DFT results

With DFT-HSE06, we obtain for the hexagonal Y₃IrNi₂Al₃ (101̄0) surface (space group P6̄2m, no. 189) (film 6.0 angstroms in thickness) a work function of 2.82 eV.

Calculations on the (100) surface of CaPdAlSi2 (space group I-4m2) (8.1 Å film) with DFT-r2SCAN (remark: doubtful) yield a density of states within about 0.2 eV of the Fermi level of 0.327 states/eV per atom.

Calculations on V(Ni) (q = 0) (12-fold site) in trigonal Ni₆BSi₂ (space group P31m, no. 157) (27-atom supercell) with r²SCAN+rVV10 yield a density of states within about 0.4 eV of the Fermi level of 0.452 states/eV per atom.

Calculations on Pd substituting for Pt in PtAg3 (space group Pm-3m) (1 in 8) with rSCAN (remark: doubtful: it includes the strain energy of another functional's geometry) yield a substitution energy of -0.24 eV.

With BEEF-vdW, we obtain for the monoclinic Co₂PtNi₈ (001) surface (space group C2/m, no. 12) (film 5.4 angstroms in thickness) a magnetic moment of 0.87 μB/atom.

With DFT-PBEsol, we obtain for orthorhombic FePt₃Cu₂ (space group Cmmm, no. 65) a density of states within about 0.4 eV of the Fermi level of 0.719 states/eV per atom, a spin polarisation near the Fermi level of -25.64 %, a shear modulus (Hill average) of 76.18 GPa, a Young's modulus (Hill average) of 205.1 GPa, a largest spin moment on one atom of 3.129 μB and a Poisson's ratio (Hill average) of 0.346.

With DFT-r2SCAN, we obtain for the tetragonal Ti₄NiZn (110) surface (space group P4/mmm, no. 123) (film 4.2 angstroms in thickness) a surface energy of 1.99 J/m2.

Calculations on the (001) surface of Mg5Pt6In (space group Immm) (12.5 Å film) with DFT-r2SCAN yield a calculated band gap of 0.00 eV.

With DFT-PBEsol, we obtain for the trigonal Ni₂Zn₂Ge (101̄0) surface (space group P3̄m1, no. 164) (film 10.2 angstroms in thickness) a surface energy of 1.81 J/m2.

Calculations on the (001) surface of MgSnGe2O6 (space group C2/c) (5.4 Å film) with DFT-r2SCAN yield a calculated band gap of 3.79 eV.

With DFT-PBEsol, we obtain for Br(I) (next to 3 Cs, 1 In and 2 Rb) in monoclinic Cs₂RbInI₄ (space group P2/m, no. 10) (site fraction 1/16) a substitution energy of -0.37 eV.

Calculations on Cuᵢ (q = 0) in monoclinic BaCuCoF₆ (space group C2, no. 5) (27-atom supercell) with DFT-HSE06 yield a calculated widest gap near the Fermi level of 1.619 eV, a calculated gap between filled and empty levels of 0.544 eV, a net spin moment of the cell of 11 μB and a largest spin moment on one atom of 2.715 μB.

With DFT-PBEsol, we obtain for the delta-Al₃Ni₂ (112̄0) surface (space group P3̄m1, no. 164) (film 6.0 angstroms in thickness) (remark: doubtful) a density of states within about 0.2 eV of the Fermi level of 0.517 states/eV per atom.

Calculations on Cl substituting for S in Sc4SbS2 (space group P21/m) (1 in 8) with DFT-PBEsol yield a density of states within about 0.4 eV of the Fermi level of 0.591 states/eV per atom.

Calculations on a (111) film of K₂VBr₆ (~12 Å thick, indexed on the ordered crystal's axes) with DFT-r2SCAN yield a magnetic moment of 0.11 μB/atom.

With DFT-r2SCAN, we obtain for Sc2Hf3ZrAl6 (space group Imm2) a density of 6.433 g/cm³, a mean distance to the nearest neighbour of 2.955 Å, a lattice constant a of 4.265 Å, a lattice constant b of 8.311 Å, a lattice constant c of 12.79 Å and a mean distance from Zr to its 12 nearest neighbours of 2.990 Å.